Simulation summary

Sc2I3 (scandium iodide) (C2/m) by r2SCAN+rVV10 → energy above hull 1 meV/atom, cohesive energy 3.73 eV/atom, density 4.56 g/cm³, formation energy with spin-orbit coupling -1.161 eV/atom